First-principles data

Within the RPA on formation and cohesion (on r2SCAN's orbitals), Sn3SbTe2 (Immm) (remark: from white Sn) is found to have a random-phase-approximation (RPA) formation energy of -0.18 eV per atom.